First-principles data

Y$_2$FeC$_2$ in C2/m, no. 12, +3% biaxial strain in the (001) plane, other dimensions held
functional: PET-OMat-S (machine-learned potential)
energy relative to the unstrained structure: 22.73 meV atom⁻¹
average of the two in-plane principal stresses (tension taken as positive): 7.262 GPa

D023 MnPd$_3$ in I4/mmm, no. 139, +1% biaxial strain in the (100) plane
functional: CHGNet 0.3.0 (machine-learned potential)
energy relative to the unstrained structure: 0.588 meV atom⁻¹
average of the two in-plane principal stresses (tension taken as positive): 0.481 GPa

InGa$_3$Sb$_2$As$_2$ in P3m1, no. 156, +1.2% uniaxial strain along [1-100]
functional: r²SCAN
energy relative to the unstrained structure: 0.882 meV atom⁻¹
longitudinal stress in uniaxial tension (+) or compression (−): 0.963 GPa

Pb$_5$SnS$_5$Se in Pm, no. 6, +1% uniaxial strain along [100]
functional: r²SCAN
energy relative to the unstrained structure: 0.339 meV atom⁻¹
longitudinal stress in uniaxial tension (+) or compression (−): 0.413 GPa

InAl11O17 in P63/mmc, +1% biaxial strain in the (10-10) plane
functional: PET-OMat-S (machine-learned potential)
energy relative to the unstrained structure: 1.949 meV atom⁻¹
average of the two in-plane principal stresses (tension taken as positive): 2.841 GPa

SnSi$_2$O$_6$ in C222, no. 21, +2.4% biaxial strain in the (001) plane
functional: PBEsol
energy relative to the unstrained structure: 4.938 meV atom⁻¹
average of the two in-plane principal stresses (tension taken as positive): 2.141 GPa

AgGe$_2$Te$_3$ in C2/c, no. 15, +2% biaxial strain in the (010) plane, other dimensions held
functional: CHGNet 0.3.0 (machine-learned potential)
energy relative to the unstrained structure: 5.429 meV atom⁻¹
average of the two in-plane principal stresses (tension taken as positive): 1.639 GPa

L12 TiPt$_3$, -1% uniaxial strain along [001]
functional: MEAM (force field)
energy relative to the unstrained structure: 0.763 meV atom⁻¹
longitudinal stress in uniaxial tension (+) or compression (−): -1.570 GPa

MnAgIn$_2$Te$_4$ in I$\bar{4}$2m, no. 121, +3% biaxial strain in the (001) plane
functional: PET-OMat-S (machine-learned potential)
energy relative to the unstrained structure: 5.194 meV atom⁻¹
average of the two in-plane principal stresses (tension taken as positive): 0.760 GPa

Ta2Cr3C2N3 in P3m1, -0.75% biaxial strain in the (0001) plane
functional: PET-OMAD-S (machine-learned potential)
energy relative to the unstrained structure: 2.300 meV atom⁻¹
average of the two in-plane principal stresses (tension taken as positive): -5.361 GPa

La$_5$P$_4$Sb in C2/m, no. 12, -1% biaxial strain in the (001) plane
functional: PBEsol
energy relative to the unstrained structure: 2.582 meV atom⁻¹
average of the two in-plane principal stresses (tension taken as positive): -1.424 GPa

Ag$_6$Cu in C2/m, no. 12, +1.8% shear strain between [100] and [010]
functional: PET-MAD-S 1.6 (machine-learned potential)
energy relative to the unstrained structure: 0.775 meV atom⁻¹
tangential stress: 0.830 GPa

LaAg$_5$Se$_4$ in C2/m, no. 12, +0.8% biaxial strain in the (100) plane
functional: PBEsol
energy relative to the unstrained structure: 0.447 meV atom⁻¹
average of the two in-plane principal stresses (tension taken as positive): 0.394 GPa

Ag$_2$Zn$_2$AlGaSe$_6$ in P1, no. 1, -4.5% uniaxial strain along [010]
functional: MACE-MPA-0 (machine-learned potential)
energy relative to the unstrained structure: 8.272 meV atom⁻¹
longitudinal stress in uniaxial tension (+) or compression (−): -2.229 GPa

Ba$_2$NiPtRu$_2$Ge$_4$ in P$\bar{4}$m2, no. 115, +0.75% biaxial strain in the (001) plane
functional: PET-MAD-S 1.6 (machine-learned potential)
energy relative to the unstrained structure: 0.856 meV atom⁻¹
average of the two in-plane principal stresses (tension taken as positive): 0.845 GPa

hexagonal Mg$_2$Ni, +0.75% shear strain between [11-20] and [1-100]
functional: EAM (force field)
energy relative to the unstrained structure: 0.060 meV atom⁻¹
tangential stress: 0.133 GPa